Within DFT-r2SCAN, Zr2BeAs (space group P21/m) is found to have an absorption of a small sphere in water (400 to 700 nm) of 13 μm²/μm³ and an absorption of a small sphere in water (700 to 1350 nm) of 6.3 μm²/μm³. Within r²SCAN shifted to the HSE06 gap + SOC, ZnCsI3 (space group Cmc2_1) is found to have a refractive index at 589 nm (along a) of 2.06, a refractive index at 589 nm (along b) of 1.98 and a refractive index at 589 nm (along c) of 2.00. LaMn2SiC (space group Cmcm) was studied in DFT-r2SCAN, where its quadrupole coupling size (Mn) equals 29.4 MHz, its highest NQR line (Mn) equals 8.41 MHz, its field gradient Vzz (Si) equals -1.02 ×10²¹ V/m², its field gradient's asymmetry (Si) equals 0.82, its field gradient Vzz (C) equals -2.71 ×10²¹ V/m² and its field gradient's asymmetry (C) equals 0.56. YMgSn (space group Pnma) was studied in DFT-r2SCAN, where its mean Bader charge (Y) equals 1.47 e, its mean Bader charge (Mg) equals 1.41 e and its mean Bader charge (Sn) equals -2.88 e. Within r²SCAN+rVV10, InBiCs2Cl6 (space group P2_1/c) is found to have a mean Bader charge (Cs) of 0.89 e, a mean Bader charge (Bi) of 1.70 e, a mean Bader charge (In) of 0.84 e and a mean Bader charge (Cl) of -0.72 e. UK2I2Br4 (space group C2/m) was studied in r²SCAN+U, where its mean Bader basin volume (K) equals 24.2 Å³, its mean Bader basin volume (U) equals 20.6 Å³, its mean Bader basin volume (I) equals 55.5 Å³ and its mean Bader basin volume (Br) equals 43.0 Å³. AgCaAs (space group P4/nmm) was studied in DFT-HSE06, where its calculated band gap equals 0.3 eV. Within r²SCAN shifted to the HSE06 gap, LaLi2NaP2 (space group P-3m1) is found to have a refractive index at 589 nm (across c) of 3.88 and a refractive index at 589 nm (along c) of 3.65. Ba3RhCu (space group P21/m) was studied in DFT-r2SCAN, where its formation energy equals -0.1 eV per atom. Within DFT-r2SCAN, SrNiOS (space group P4/nmm) is found to have a distance to the next valence band of its spin of 0.37 eV. C12H14CdCl2N2 (space group P2_1/c) was studied in DFT-HSE06, where its calculated least direct gap equals 5.00 eV and its calculated band gap with spin-orbit coupling equals 4.73 eV. C12H9Cl4NO2 (space group P-1) was studied in r²SCAN+rVV10, where its formation energy equals -0.2 eV per atom. Mg3(BO3)(OH)2F (space group Pm) was studied in DFT-HSE06, where its calculated band gap equals 5.8 eV. Within DFT-r2SCAN, ZnGa5Sn (space group P4/mmm) is found to have a width of hyperbolic range of 0.00 eV and a mean interband ε2 from 800 to 2500 nm of 100. C7H17EuO11 (space group P-1) was studied in r²SCAN+rVV10, where its site moments (Eu) equals 5.96 μB. Pd13Au3 (space group Amm2) was studied in DFT-r2SCAN, where its magnetic moment equals 0.2 μB per atom.